Calculated properties

PET-MAD-S 1.6+D3(BJ) (machine-learned potential) predicts that zinc-blende GeC (No. 216) has a VRH shear modulus G of 152.6 GPa, a VRH Young's modulus of 358.7 GPa, a c<sub>11</sub> of 322.4 GPa, a c<sub>12</sub> of 115.0 GPa, a c<sub>44</sub> of 197.8 GPa and a Poisson's ratio (Voigt–Reuss–Hill average) of 0.175.
GFN1-xTB (tight binding) gives ordered Al<sub>0.5</sub>Ga<sub>0.5</sub>As (No. 31) a VRH shear modulus G of 29.60 GPa and a VRH Young's modulus of 76.50 GPa.
PET-OMat-S (machine-learned potential) predicts that B2 TiRu has a VRH shear modulus G of 108.5 GPa, a VRH Young's modulus of 276.9 GPa, a c<sub>11</sub> of 400.7 GPa, a c<sub>12</sub> of 109.2 GPa, a c<sub>44</sub> of 88.89 GPa and a Poisson's ratio (Voigt–Reuss–Hill average) of 0.276.
PET-MAD-S 1.6 (machine-learned potential) predicts that YSc2InN4 (P2/m) has a VRH shear modulus G of 120.7 GPa, a VRH Young's modulus of 294.7 GPa, a Poisson's ratio (Voigt–Reuss–Hill average) of 0.221, an aggregate compressional wave velocity V<sub>P</sub> of 7.622 km/s, a transverse elastic wave velocity in the polycrystal of 4.560 km/s and an elastic-constant Debye temperature T<sub>D</sub> of 647.2 K.
SevenNet-0 (machine-learned potential) gives PbNi<sub>4</sub>CaSi<sub>2</sub> (No. 187) a VRH shear modulus G of 28.39 GPa, a VRH Young's modulus of 75.90 GPa, a c<sub>11</sub> of 159.7 GPa, a c<sub>12</sub> of 90.12 GPa, a c<sub>13</sub> of 46.10 GPa and a c<sub>33</sub> of 80.70 GPa.
PET-MAD-S 1.6 (machine-learned potential) predicts that Si<sub>8</sub>CGe<sub>7</sub> (No. 5) has a VRH shear modulus G of 58.65 GPa, a VRH Young's modulus of 144.2 GPa, a Poisson's ratio (Voigt–Reuss–Hill average) of 0.230, a calculated Vickers hardness (empirical relation) of 8.856 GPa, an aggregate compressional wave velocity V<sub>P</sub> of 6.499 km/s and a transverse elastic wave velocity in the polycrystal of 3.850 km/s.
PET-OMAD-S (machine-learned potential) gives Al<sub>7</sub>Rh<sub>3</sub>TaW (No. 149) a VRH shear modulus G of 66.93 GPa, a VRH Young's modulus of 176.1 GPa, a c<sub>11</sub> of 253.4 GPa, a c<sub>12</sub> of 132.8 GPa, a c<sub>13</sub> of 92.87 GPa and a c<sub>33</sub> of 287.3 GPa.
GFN1-xTB (tight binding) predicts that Ni4GeSi3 (Pm) (remark: doubtful: it relaxed to a cell whose proportions differ from the given one's by over 8%) has a VRH shear modulus G of 24.55 GPa and a VRH Young's modulus of 67.51 GPa.
SevenNet-0 (machine-learned potential) predicts that PbSn<sub>2</sub>Si<sub>5</sub> (No. 111) (fixed Sn<sub>2</sub>GeSi<sub>5</sub> cell) has a VRH shear modulus G of 11.05 GPa, a VRH Young's modulus of 31.77 GPa, a c<sub>11</sub> of 100.5 GPa, a c<sub>12</sub> of 77.36 GPa, a c<sub>13</sub> of 77.36 GPa and a c<sub>33</sub> of 96.20 GPa.
MACE-MPA-0 (machine-learned potential) predicts that Ta<sub>3</sub>CaPb<sub>2</sub>O<sub>9</sub> (No. 123) has a VRH shear modulus G of 64.93 GPa, a VRH Young's modulus of 173.9 GPa, a c<sub>11</sub> of 317.9 GPa, a c<sub>12</sub> of 114.1 GPa, a c<sub>13</sub> of 108.2 GPa and a c<sub>33</sub> of 321.2 GPa.
SevenNet-l3i5 (machine-learned potential) gives GaAlO3 (R-3) a VRH shear modulus G of 104.8 GPa, a VRH Young's modulus of 269.9 GPa, a c<sub>11</sub> of 386.8 GPa, a c<sub>12</sub> of 155.1 GPa, a c<sub>13</sub> of 111.3 GPa and a c<sub>33</sub> of 378.1 GPa.
SevenNet-0 (machine-learned potential) predicts that ScIn<sub>3</sub>O<sub>6</sub> (No. 148) (R-3 chemical order, 50% hetero-pairs) has a VRH shear modulus G of 56.31 GPa, a VRH Young's modulus of 150.8 GPa, a highest Γ-point phonon frequency of the simulation cell of 574.2 cm^-1, an energy relative to the R3 ordering of 0.288 meV/atom, a Poisson's ratio (Voigt–Reuss–Hill average) of 0.339 and an aggregate compressional wave velocity V<sub>P</sub> of 6.100 km/s.
LDA predicts that SnCSi<sub>6</sub> (No. 160) has a VRH shear modulus G of 63.22 GPa, a VRH Young's modulus of 157.5 GPa, a c<sub>11</sub> of 197.0 GPa, a c<sub>12</sub> of 63.29 GPa, a c<sub>13</sub> of 53.06 GPa and a c<sub>33</sub> of 197.7 GPa.
PET-OMAD-S (machine-learned potential) gives ordered Sn<sub>0.5</sub>Ge<sub>0.5</sub>S (No. 123) a VRH shear modulus G of 28.10 GPa, a VRH Young's modulus of 74.13 GPa, a c<sub>11</sub> of 104.3 GPa, a c<sub>12</sub> of 78.94 GPa, a c<sub>13</sub> of 21.41 GPa and a c<sub>33</sub> of 161.6 GPa.
MACE-MPA-0 (machine-learned potential) predicts that BiNbLi<sub>2</sub>O<sub>6</sub> (No. 146) has a VRH shear modulus G of 29.27 GPa, a VRH Young's modulus of 77.71 GPa, a c<sub>11</sub> of 158.3 GPa, a c<sub>12</sub> of 75.31 GPa, a c<sub>13</sub> of 26.51 GPa and a c<sub>33</sub> of 121.5 GPa.
CHGNet 0.3.0 (machine-learned potential) gives rock-salt InN (fixed ScN cell) a VRH shear modulus G of 62.15 GPa, a VRH Young's modulus of 175.4 GPa, a c<sub>11</sub> of 459.2 GPa, a c<sub>12</sub> of 265.1 GPa, a c<sub>44</sub> of 45.76 GPa and a Poisson's ratio (Voigt–Reuss–Hill average) of 0.411.